First-principles data

crystal; symmetry; theory; mean Bader effective charge QB of Mg [e]; mean Bader effective charge QB of Pd [e]; mean Bader effective charge QB of Pt [e]
Mg2PdPt9; P4/mmm; r2SCAN; 1.66; 0.18; -0.39